crystal, symmetry, functional, computed smallest direct gap [eV], computed electronic band gap E_g with SOC included [eV]
HgCd2Te2Se, Cm, HSE06, 0.88, 0.66